Computed values

amorphous InGaZnO₄ with a low mass density of 4.75 g cm⁻³, O atom (neighbours Ga at 1.85 Å (which has 4 O), Zn at 1.90 Å (4 O), Zn at 1.94 Å (4 O); 2.35 Å from the defect) at interstitial H (charge 0; as H on metal; nearest metals Zn at 1.8 Å, Zn at 1.8 Å, In at 2.7 Å, Ga at 2.9 Å and In at 3.1 Å)
functional: LAK on r2SCAN geometries
remark: a learned potential made the glass; the structure isn't a minimum in HSE06; this form is never the stable one in HSE06
net s spin on the atom (in its PAW sphere): 0.006 electrons
net p spin on the atom (in its PAW sphere): 0.109 electrons